First-principles data

crystal & case & theory & remark & Bader charge on Al in the ground state [e] & final-state partial charge on Al from Bader analysis, including the charge of the core hole [e] \\
\hline
clean RuAl(110) slab & surface Al atom (bonded to 6 Ru and 4 Al, and to Cl of the adsorbate; level with the adsorbate-free surface's top heavy atom) beside reacted AlMe2Cl (split into C2H6Al (on Ru) and Cl (on Al and Ru)), surface coverage 1.00 nm⁻² & r²SCAN on r²SCAN+rVV10 geometries & other products may be lower & 1.93 & 0.47 \\